Within r²SCAN+rVV10, Bi₂O₇Se₂Th₃ (R3̄m, #166) is found to have a formation energy from the elements of -3.0 eV atom⁻¹. Within HSE06 hybrid DFT, GeO₈P₂Zn (C2/m, #12) is found to have a calculated E_gap of 5.2 eV. BHf₂Ir₆ (Fm3̄m, #225) was studied in GGA-PBE, where its magnetization M equals 0.0 μB per atom. Within HSE06 hybrid DFT, ClKO₄Si₂ (R3̄m, #166) is found to have a calculated minimum direct band gap of 5.04 eV.